First-principles data

With GGA-PBEsol, we obtain for tetragonal intermetallic Co2ZnAl3(101) surface (space group P4/mmm) (d_slab = 10.9 Å) a work function of 4.2 eV.
Calculations on rhombohedral intermetallic Ag4In(10-11) surface (space group R-3m) (d_slab = 10.3 Å) with GGA-PBEsol yield a work function of 4.1 eV.
With SOGGA, we obtain for tetragonal intermetallic CaMg5La4(110) surface (space group P4/mmm) (d_slab = 11.1 Å) a work function of 3.1 eV.
Calculations on monoclinic zirconium titanium carbide Zr2TiC2(010) surface (space group C2/m) (d_slab = 7.0 Å) with r²SCAN yield a work function of 3.7 eV.